DFT results

Q: What does r²SCAN give for an Au$_{2}$Zn$_{2}$In(100) slab (I4/mmm, no. 139) (film thickness 9.2 Å)?
A: The mean NN distance is 2.653 Å, the vertical distance between the film's topmost and bottommost nuclei is 7.359 Å and the minimum distance between any two atoms is 2.559 Å.

Task: estimate the PBEsol result for a (001)-oriented slab of YZn$_{3}$ (thickness ≈ 10 Å, Cd substituted for the outermost Zn).
Answer: mean NN distance 2.650 Å, thickness between the outermost atoms 9.001 Å and separation between a replacement atom and the closest atom in the rest of the thin film 2.679 Å

Q: What does r²SCAN give for a Hf$_{2}$Zr$_{2}$TiN$_{5}$(110) slab (I4mm, no. 107) (film thickness 4.5 Å)?
A: The mean NN distance is 2.156 Å, the vertical distance between the film's topmost and bottommost nuclei is 2.400 Å and the minimum distance between any two atoms is 2.098 Å.

Task: estimate the HSE06 result for a Mg$_{2}$Nb$_{2}$O$_{7}$(110) slab (C2/m, no. 12) (film thickness 10.4 Å).
Answer: mean NN distance 1.890 Å, vertical distance between the film's topmost and bottommost nuclei 9.390 Å and minimum distance between any two atoms 1.820 Å

Q: What does r²SCAN give for the (100) surface of LaRu2Ge2 (I4/mmm) (8.5 Å film)?
A: The mean NN distance is 2.573 Å, the vertical distance between the film's topmost and bottommost nuclei is 6.586 Å and the minimum distance between any two atoms is 2.403 Å.

Task: estimate the PBEsol result for an Ir$_{3}$Zn(100) slab (Imm2, no. 44) (film thickness 5.4 Å).
Answer: mean NN distance 2.472 Å, vertical distance between the film's topmost and bottommost nuclei 5.001 Å and minimum distance between any two atoms 2.381 Å

Task: estimate the r²SCAN result for a FeRh$_{3}$Al$_{2}$(101) slab (P4/mmm, no. 123) (film thickness 5.6 Å).
Answer: mean NN distance 2.455 Å, vertical distance between the film's topmost and bottommost nuclei 4.360 Å and minimum distance between any two atoms 2.435 Å

Q: What does r²SCAN give for a La$_{4}$CoBi$_{2}$(100) slab (I4/mmm, no. 139) (film thickness 5.0 Å)?
A: The mean NN distance is 2.860 Å, the vertical distance between the film's topmost and bottommost nuclei is 2.869 Å and the minimum distance between any two atoms is 2.518 Å.